{"compound": "unsupported 6-cation-layer (001) slab cleaved from ferroelectric o-HfO2 (Pca21)", "system": "bare surfaces, in-plane lattice vectors optimized, as-cleaved areas, polar c-axis, faces assigned from the as-cleaved polarization", "method": "PBEsol on r2SCAN+rVV10 geometries", "remark": "not checked against measurements; the film left that phase as it relaxed, and what it became depends on the search", "slab energy in excess of the bulk crystal divided by the total area of both surfaces [J/m2]": 1.298, "relative energy ΔE referenced to monoclinic P21/c bulk [meV per cation]": 413.8, "vacuum level offset ΔE_vac (positive polar face minus negative polar face) [eV]": 0.00}
{"compound": "diamond cubic Si", "space_group": "Fd-3m", "system": "B on Si's site next to interstitial Mn, charge +1, spin 5/2, about C3v symmetry, nucleus: Si with 4 Si at 2.36 to 2.42 Å and 1 Mn at 2.82 Å, 2.82 Å from the atom with the most spin, mean of 3 alike", "method": "PBEsol on HSE06 geometries", "remark": "the isotropic part lacks core polarization", "isotropic hyperfine interaction with the ²⁹Si nucleus [MHz]": -4.16, "²⁹Si anisotropic hyperfine parameter b (with A∥ = a + 2b) [MHz]": -1.07}
{"compound": "post-perovskite NaIrO3", "system": "r2SCAN-relaxed structure, a < c < b", "method": "r2SCAN", "areal ballistic conductance for transport normal to the (001) plane [×10¹⁵ S/m²]": 0.441, "areal ballistic conductance for transport normal to the (100) plane [×10¹⁵ S/m²]": 0.663, "areal ballistic conductance for transport normal to the (010) plane [×10¹⁵ S/m²]": 0.0452, "areal ballistic conductance for transport normal to the (110) plane [×10¹⁵ S/m²]": 0.635, "areal ballistic conductance for transport normal to the (101) plane [×10¹⁵ S/m²]": 0.677, "areal ballistic conductance for transport normal to the (011) plane [×10¹⁵ S/m²]": 0.364}
{"compound": "gas-phase dissociation WO(OMe)⁺ → WO⁺ + OCH3", "method": "ωB97M-V//ωB97X-D3(BJ)", "remark": "not checked against measurements; a ground state's spin is unsure", "fragmentation energy at 0 K [eV]": 4.61}
{"compound": "surface reaction cyclo[C(CC)CHCHCCHCH](ads) → cyclo[C(CC)CCHCCHCH](ads) + H(ads) on Ru(10-11)", "method": "rev-vdW-DF2", "remark": "not checked against measurements", "energy of reaction with all species adsorbed separately [eV]": 0.10}
{"compound": "NH3 adsorbed on H-terminated 4H-SiC(0001), with one H on each top Si atom", "system": "molecular adsorbate, areal density 1.02 nm⁻²", "method": "r2SCAN+rVV10", "remark": "not checked against measurements", "binding energy to the surface (negative if bound) [eV]": -0.10}
{"compound": "Cl on O's site in amorphous InGaZnO4 (cooled at 3 K/ps)", "system": "at an O site originally bonded to Zn at 1.99 Å, In at 2.03 Å, In at 2.05 Å", "method": "DD-PBE0", "remark": "a learned potential made the glass; not checked against measurements; one site in one model", "energy change on filling the oxygen vacancy from ½Cl2 (charge 0 before and +1 after, Fermi level at the conduction band edge, negative if favourable) [eV]": -1.11, "energy change on filling the oxygen vacancy from ½Cl2 (charge +2 before and +1 after, Fermi level at the conduction band edge, negative if favourable) [eV]": -2.77}
{"compound": "polar Pca2₁ phase of ZrO2 with 6.25 cat.% Mn and compensating vacancies on 3.12% of O sites", "system": "stress-free, Zr30Mn2O62 SQS supercell, one configuration", "method": "r2SCAN", "remark": "not checked against measurements", "unit-cell edge length a [Å]": 5.275, "unit-cell dimension along the b axis [Å]": 5.067, "lattice parameter c [Å]": 5.123}
{"compound": "aqueous reaction Si(NH2)3-NH2 + HF + HCl (Si–N cleavage, silicon nitride cluster model)", "system": "3 additional explicit water molecules, 1 M preassociated etchant, associative pathway", "method": "ωB97M-V/SMD//B3LYP-D4", "remark": "this method missed its lab check", "electronic energy of the pre-reaction complex with respect to the separated reactants [kJ mol⁻¹]": -119.0, "electronic energy ΔE of the first TS (formation of the silicon-fluorine bond) with the isolated reactants as zero [kJ mol⁻¹]": -108.1, "electronic energy of adduct IM1 with respect to the separated reactants [kJ mol⁻¹]": -213.1, "E_elec rel. to isolated reactants (2nd intermediate, adduct) [kJ mol⁻¹]": -212.0, "ΔE(TS2, Si–N cleavage) relative to separated reactants [kJ mol⁻¹]": -146.4, "ΔE_el(separated reactants → product complex) [kJ mol⁻¹]": -244.6}
{"compound": "otherwise saturated H/Si(110) surface", "system": "reaction CH3* + H* → CH4(g) (recombinative desorption) at two top atoms that surface each other across a trough (Si-CH3 and Ge-H), A_cell = 1.25 nm²", "method": "r2SCAN+rVV10", "change in outward electric dipole moment per cell on forming the activated complex from the unreacted surface [e Å]": 0.08, "net Hirshfeld charge on the reacting Si centre at the saddle point [e]": 0.12, "net Hirshfeld charge on the reacting Ge centre at the saddle point [e]": -0.03, "net Hirshfeld charge on the reacting H centre at the saddle point [e]": 0.02, "net Hirshfeld charge on the reacting C centre at the saddle point [e]": -0.14, "outward dipole of the supercell after the reaction and removal of any gaseous by-product, minus that of the pre-reaction surface [e Å]": -0.11}
{"compound": "ZrO2(-111) (monoclinic, clean surface)", "system": "surface O atom (bonded to 2 Zr, and to Hf of the adsorbate; level with the adsorbate-free surface's top heavy atom) beside the adsorbed product of the step Hf(NEtMe)4 → Hf(NEtMe)3* + NEtMe*, adsorbed at a surface density of 0.75 × 10¹⁴ per cm²", "method": "HSE06 ΔSCF on r2SCAN+rVV10 geometries", "remark": "its lab check passed, but had no case like this; the product may have lower forms", "O 1s core-level binding energy (CLBE, from the surface's pre-adsorption vacuum level, aligned to one measured peak) [eV]": 534.84, "ΔBE(O 1s) vs. the substrate peak [eV]": -0.34}
{"compound": "[Cr(C2H8N2)(H2O)4]3+ cation in aqueous media", "system": "octahedral, quartet, ligand bound by 2 amine N; ligand, in any protonation state: ethylenediamine", "method": "B3LYP-D4/C-PCM with 12 explicit outer waters", "average Cr–N(amino) bond distance [Å]": 2.067, "mean Cr–O(H2O) bond length [Å]": 2.014, "number of hydrogen bonds donated to outer-sphere water molecules": 10, "number of H-bonds accepted from outer-shell waters": 2}
{"compound": "reaction HfCl2(NH2)2(g) + e⁻ → HfCl(NH2)2(g) + Cl⁻(g)", "method": "r2SCAN-D4//ωB97X-D3(BJ)", "remark": "not checked against measurements", "thermochemical reaction threshold ΔE(0 K) [eV]": 1.79}
{"compound": "H atom transfer from adsorbed CH3C(CH)OH to the Si-terminated CoSi2(111) surface, leaving CH3C(CH)O*", "method": "harmonic transition-state theory on rev-vdW-DF2", "remark": "this method missed its lab check on barriers", "base-10 logarithm of the forward reaction rate constant in s⁻¹ at 200 °C": 9.9, "base-10 logarithm of the forward reaction rate constant in s⁻¹ at 300 °C": 10.5, "base-10 logarithm of the forward reaction rate constant in s⁻¹ at 400 °C": 10.9, "common logarithm of the rate constant of the back reaction in s⁻¹ per site, at 300 °C and unit coverages": 3.0}
{"compound": "unsupported ultrathin film of rutile-phase TiO2 (P42/mnm) consisting of 6 cation planes parallel to (100)", "system": "2×2 cell of area 54 Å², 3 O on each side replaced one-for-one with NH", "method": "one-shot HSE06 on r2SCAN+rVV10 orbitals and geometries", "remark": "not checked against measurements; these methods wrongly put other TiO2 phases below rutile", "energy relative to the bulk rutile (P42/mnm) phase and free NH3 and H2O at 0 K [meV per cation]": 470.4}
{"compound": "hafnium zirconate", "space_group": "Pc, no. 7", "system": "point defect Al(i), atomically ordered alloy, minimum-energy site along the migration pathway", "method": "PBEsol", "remark": "a rival form or path lies close; not checked against measurements", "algebraically smallest eigenvalue of P_ij, the elastic dipole tensor, in the +3 charge state with E_F at the valence-band edge (positive if the crystal expands) [eV]": 10.6, "intermediate principal component of the defect elastic dipole in charge state +3, Fermi energy at the valence-band maximum, positive for a defect that expands the host [eV]": 15.2, "maximum eigenvalue of the elastic dipole tensor P_ij for q = +3 and E_F = E_VBM (positive = expansive) [eV]": 35.1}
{"compound": "clean InN (10-10)", "system": "reaction NH3(g) → NH2* + H* (dissociative adsorption; NH2 goes to the In atom and H to the N atom) at two bonded surface atoms (bare In and bare N), in-plane supercell area 1.61 nm²", "method": "HSE06-D3(BJ)//r2SCAN+rVV10", "remark": "not checked against measurements", "E_ads before reaction (negative = bound) [eV]": -1.46, "E(product) − E(separated reactants) [eV]": -2.25}
{"compound": "Si-terminated C49-TiSi2(021) slab (cell edges a < c < b) with adsorbed CHNH2", "method": "rev-vdW-DF2", "remark": "this method missed its lab check", "formation energy relative to CH4(g), NH3(g) and H2(g) [eV]": 0.87}
{"compound": "zinc blende Ga0.75Sc0.25N doped with 12.5% Lu on the cation sites", "system": "stress-free, Ga30Sc12Lu6N48 SQS supercell, one configuration", "method": "LDA", "remark": "not checked against measurements", "unit-cell edge length a [Å]": 4.614}
{"compound": "clean Mo(110) surface", "system": "MoCl5 adsorbed on a full inhibitor layer of (dimethylamino)trimethylsilane (bound by SiMe3(NMe2) → SiC5H14N* + ½ H2; 2.0 per nm²), lateral cell area 1.54 nm², under 10 Pa of gas", "method": "transition-state theory on optB88-vdW//r2SCAN+rVV10", "remark": "not checked against measurements; the inhibitors move aside, over an unknown barrier; with estimated vibrations", "lg θ_eq for molecular adsorption at 400 °C, with no reactions considered": 0.0}
{"compound": "clean NiSi(010) surface (indexed in Pnma with b as the shortest axis)", "system": "surface Si atom (bonded to 4 Ni and Si, and to Cl of the adsorbate; level with the adsorbate-free surface's top heavy atom) beside intact adsorbed AlCl3, adsorbed at a surface density of 0.89 × 10¹⁴ per cm²", "method": "r2SCAN ΔSCF on r2SCAN+rVV10 geometries", "remark": "its lab check passed, but had no case like this; the thin slab distorts; the surface is metastable, as it has a lower form", "Si 2p3/2 binding energy (referenced to the Fermi level, calibrated to one measured line) [eV]": 99.94, "ΔBE(Si 2p3/2) vs. the substrate peak [eV]": 0.37, "initial-state component of the Si 2p3/2 binding energy shift with respect to the substrate line [eV]": 0.33, "Si 2p3/2 final-state shift vs. the substrate line [eV]": 0.04}
{"compound": "amorphous In-Ga oxide (In:Ga = 3:1)", "system": "Ga atom (bonded to 4 O; 2.46 Å from the defect) at interstitial H (charge -1; as a hydroxyl; nearest metals Ga at 2.5 Å, Ga at 2.5 Å, In at 2.5 Å, In at 2.6 Å and In at 2.7 Å)", "method": "r2SCAN", "remark": "such values missed their lab check; a learned potential made the glass; metals trap two of the electrons, and in HSE06 such forms are almost never as stable as charge +1; the sign means little, as η is near 1", "⁷¹Ga quadrupole coupling constant (C_Q) [MHz]": -14.1, "asymmetry parameter η of the electric field gradient tensor": 0.90}
{"compound": "non-crystalline In–Ga–Zn oxide with [In]:[Ga]:[Zn] = 1:1:2", "system": "O atom (neighbours Ga at 1.85 Å (which has 4 O), Zn at 1.96 Å (4 O), Zn at 2.06 Å (4 O), In at 2.27 Å (6 O); 2.86 Å from the defect) at an O vacancy (charge +2; the missing O was bonded to 1 In, 1 Ga and 2 Zn; nearest metals Zn at 2.4 Å, In at 2.4 Å, Zn at 2.6 Å, Ga at 2.8 Å and Ga at 3.6 Å)", "method": "LAK on r2SCAN geometries", "remark": "such values missed their lab check; a learned potential made the glass; includes a lasting rearrangement of the glass", "¹⁷O C_Q [MHz]": -2.15, "asymmetry parameter η of the electric field gradient tensor": 0.68}
{"compound": "compacted SiO2 glass", "system": "one CH4 molecule", "method": "r2SCAN on r2SCAN+rVV10 geometries", "remark": "not checked against measurements; the glass is a bond-switching model", "solution energy E_sol at the lowest-energy site (gas-phase reference, negative = bound, median over 5 simulation cells) [eV]": 0.36}